crystal  symmetry  method  cell volume per atom [Å3/atom]
triclinic La<sub>4</sub>Ni<sub>3</sub>PdO<sub>10</sub>  P-1  PET-OMat-S (machine-learned potential)  13